Computed values

| crystal | space group | case | method | total energy per atom referenced to zero strain [meV/atom] | ⟨σ<sub>∥</sub>⟩ (tension positive) [GPa] |
|---|---|---|---|---|---|
| copper(II) oxide (CuO) | P4<sub>2</sub>/mmc | +1.5% biaxial strain in the (100) plane | PET-MAD-S 1.6 (machine-learned potential) | 5.061 | 5.021 |
| hexagonal perovskite barium nickel trioxide | - | -0.75% biaxial strain in the (10-10) plane | DFT-PBEsol | 1.009 | -1.692 |
| Li1 O6 Sc2 Ta1 | R3 | +2.25% biaxial strain in the (0001) plane, other dimensions held | MACE-MPA-0 (machine-learned potential) | 10.90 | 6.306 |
| Be5 Pt1 | F-43m | -3.6% biaxial strain in the (001) plane, other dimensions held | DFT-r2SCAN | 37.00 | -20.14 |